DFT results

trigonal C3Hf2V (space group P-3m1), substitutional N on the C site (N_C) (next to 3 Hf and 3 V), 1 in 12
functional: r2SCAN
substitution energy: -1.8 eV

Hf2ZnSi (space group P-1), Pb substituting for Si, 1 in 8
functional: r2SCAN
substitution energy: 2.3 eV

tetragonal CaRu4Sn6 (space group I-42m), substitutional Ga on the Sn site (Ga_Sn) (site 1 of 2), 1 in 18
functional: PET-OMAD-S (machine-learned potential)
substitution energy: 0.3 eV

δ-Al3Pd2, substitutional Ti on the Pd site (Ti_Pd), 1 in 18
functional: PBEsol
substitution energy: 2.9 eV

wollastonite-type calcium metagermanate, substitutional Te on the Ge site (Te_Ge) (site 2 of 3), 1 in 6
functional: HSE06
substitution energy: 3.2 eV

rhombohedral C2N3Ti4V (space group R3m), substitutional Sn on the Ti site (Sn_Ti) (site 1 of 4), 1 in 16
functional: r2SCAN
substitution energy: 6.9 eV

orthorhombic As3CsRb (space group Fmmm), substitutional K on the Cs site (K_Cs), 1 in 6
functional: HSE06
remark: doubtful: it includes the strain energy of another functional's geometry
substitution energy: 0.2 eV

cubic AuCa4Mg (space group F-43m), substitutional Al on the Mg site (Al_Mg), 1 in 4
functional: GAM
remark: doubtful: it includes the strain energy of another functional's geometry
substitution energy: 0.9 eV

tetragonal AlPt3 (space group P4/mbm), substitutional Ga on the Al site (Ga_Al), 1 in 8
functional: r²SCAN+SOC
remark: doubtful: it includes the strain energy of another functional's geometry
substitution energy: 1.0 eV

orthorhombic CsMgRbSn (space group Amm2), substitutional Sb on the Sn site (Sb_Sn) (site 1 of 2), 1 in 8
functional: TM
remark: doubtful: it includes the strain energy of another functional's geometry
substitution energy: -0.7 eV

trigonal Cr4Te8V (space group P-3m1), substitutional Sb on the Te site (Sb_Te) (4-fold site), 1 in 16
functional: HSE06
remark: doubtful: it includes the strain energy of another functional's geometry
substitution energy: 1.2 eV

Pb3Sn2SeTe4 (space group Cm), P substituting for Te (site 2 of 4), 1 in 12
functional: vdW-DF
remark: doubtful: it includes the strain energy of another functional's geometry
substitution energy: 1.5 eV

stannite-type Cu2HgSiTe4, substitutional Pb on the Si site (Pb_Si), 1 in 4
functional: PBEsol
substitution energy: 0.3 eV

benitoite-type BaO9Si4, substitutional Rh on the Si site (Rh_Si) (4-fold site), 1 in 8
functional: PBEsol
substitution energy: 8.4 eV

cubic Ni3Si (trinickel silicide) (space group Pm-3m), substitutional Pt on the Si site (Pt_Si), 1 in 8
functional: HSE06
remark: doubtful: it includes the strain energy of another functional's geometry
substitution energy: 3.0 eV

cubic perovskite BaNbO3, substitutional Li on the Nb site (Li_Nb), 1 in 8
functional: r²SCAN+D3(BJ)-ATM
substitution energy: -0.5 eV